First-principles data

r2SCAN-D4//ωB97X-D3(BJ) predicts that cleavage of the SnCl2–F bond in gas-phase SnFCl2 (remark: not checked against measurements) has a 0 K bond dissociation energy of 3.05 eV. PBE0-D3(BJ)//ωB97X-D3(BJ) gives the gas-phase dissociation Hacac → CH3C(CH)OH + CH3CO (parent molecule: acetylacetone (enol)) (remark: not checked against measurements) a 0 K bond dissociation energy of 4.75 eV. PBE0-D3(BJ)//ωB97X-D3(BJ) gives cleavage of the Fe(CO)–I bond in gas-phase FeI(CO) (remark: not checked against measurements; a ground state's spin is unsure) a 0 K bond dissociation energy of 3.68 eV. r2SCAN-D4//ωB97X-D3(BJ) gives the gas-phase dissociation YCl2(OMe) → YCl2 + OCH3 (remark: not checked against measurements) a 0 K bond dissociation energy of 4.86 eV. r2SCAN-D4//ωB97X-D3(BJ) gives cleavage of the PO–F bond in gas-phase POF (remark: not checked against measurements) a 0 K bond dissociation energy of 5.57 eV. ωB97M-V//ωB97X-D3(BJ) predicts that the reaction (SiF3)2O(g) → SiF3O(g) + SiF3(g) (parent molecule: hexafluorodisiloxane) (remark: not checked against measurements) has a 0 K bond dissociation energy of 6.44 eV. B2GP-PLYP-D3(BJ)//ωB97X-D3(BJ) predicts that cleavage of the TiClBr2–Br bond in gas-phase TiClBr3 (remark: not checked against measurements) has a 0 K bond dissociation energy of 3.50 eV. PBE0-D3(BJ)//ωB97X-D3(BJ) predicts that the gas-phase dissociation ZrCp(OH)3 → ZrCp(OH)2 + OH (remark: not checked against measurements) has a 0 K bond dissociation energy of 4.89 eV. PBE0-D3(BJ)//ωB97X-D3(BJ) gives cleavage of the ScCl2–H bond in gas-phase ScHCl2 (remark: not checked against measurements) a 0 K bond dissociation energy of 2.94 eV. B2GP-PLYP-D3(BJ)//ωB97X-D3(BJ) gives cleavage of the Ir(PF3)–H bond in gas-phase IrH(PF3) (remark: not checked against measurements; includes a large, rough spin-orbit shift) a 0 K bond dissociation energy of 2.71 eV. ωB97M-V//ωB97X-D3(BJ) predicts that the gas-phase dissociation ZnEt(NEtMe) → ZnEt + NEtMe (remark: not checked against measurements) has a 0 K bond dissociation energy of 2.94 eV. r2SCAN-D4//ωB97X-D3(BJ) gives the gas-phase dissociation Ga(NHMe)3 → Ga(NHMe)2 + NHMe (remark: not checked against measurements) a 0 K bond dissociation energy of 3.18 eV. ωB97M-V//ωB97X-D3(BJ) gives the gas-phase dissociation SiH3(OH) → SiH3 + OH (remark: not checked against measurements) a 0 K bond dissociation energy of 5.26 eV. CCSD(T)//ωB97X-D3(BJ) predicts that cleavage of the ZrCl2Br–Br bond in gas-phase ZrCl2Br2 (remark: not checked against measurements) has a 0 K bond dissociation energy of 4.19 eV. ωB97M-V//ωB97X-D3(BJ) gives the gas-phase diatomic LaO dissociating to La + O (remark: not checked against measurements; includes a large, rough spin-orbit shift; an atom's spin-orbit lowering may be too small) a 0 K bond dissociation energy of 7.72 eV. ωB97M-V//ωB97X-D3(BJ) gives cleavage of the B(AsH3)–H bond in gas-phase BH(AsH3) (remark: not checked against measurements; a ground state's spin is unsure; a species has a lower, rearranged form; the neutral has a lower form) a 0 K bond dissociation energy of 3.52 eV.